DFT results

barium molybdenum telluride (BaMo6Te6) in No. 174, neutral antisite Te on the Mo sublattice (TeMo) (site 1 of 2), 26-atom cell, chemical potentials of the pure elements; optB88-vdW (remark: doubtful: it includes the strain energy of another functional's geometry); defect formation enthalpy ΔHf: 3.01 eV